Compound & Symmetry & System & Method & Remark & Result \\
\hline
D0a NbNi$_{3}$ & - & +2% uniaxial strain along [010], other dimensions held & DFT-r2SCAN & - & wavenumber of the lowest-lying optical phonon at the Brillouin zone centre (negative if imaginary) 139.9 cm^-1 \\
Au1 Cs1 Te2 Zn1 & Cmme, No. 67 & - & DFT-HSE06 & - & wavenumber of the lowest-lying optical phonon at the Brillouin zone centre (negative if imaginary) 29.83 cm^-1 \\
Co1 Zr3 & Cmcm, No. 63 & +2.25% shear strain between [010] and [001] & EAM (force field) & doubtful: it relaxed to a cell whose proportions differ from the given one's by over 8% & wavenumber of the lowest-lying optical phonon at the Brillouin zone centre (negative if imaginary) 73.85 cm^-1 \\
NiAs-type MgTe & P63/mmc & +1% biaxial strain in the (0001) plane & r2SCAN+D3(BJ)-ATM & - & wavenumber of the lowest-lying optical phonon at the Brillouin zone centre (negative if imaginary) 94.47 cm^-1; ⟨ε$_{∞}$⟩ 7.602; mean long-wavelength refractive index 2.757; n$_{e}$ − n$_{o}$ 0.002 \\
Ge2 Si3 Sn5 & Imm2, No. 44 & -2.4% biaxial strain in the (100) plane, other dimensions held & DFT-PBEsol & - & wavenumber of the lowest-lying optical phonon at the Brillouin zone centre (negative if imaginary) 17.28 cm^-1 \\
Fe1 N2 & Pnnm, No. 58 & - & DFT-PBEsol & - & wavenumber of the lowest-lying optical phonon at the Brillouin zone centre (negative if imaginary) 260.1 cm^-1 \\
Cu1 In1 O3 Se1 Sr2 & P4/nmm, No. 129 & - & DFT-HSE06 & - & wavenumber of the lowest-lying optical phonon at the Brillouin zone centre (negative if imaginary) -62.46 cm^-1 \\
CrB-type VB & Cmcm, No. 63 & -0.8% uniaxial strain along [010] & DFT-PBEsol & - & wavenumber of the lowest-lying optical phonon at the Brillouin zone centre (negative if imaginary) 290.7 cm^-1 \\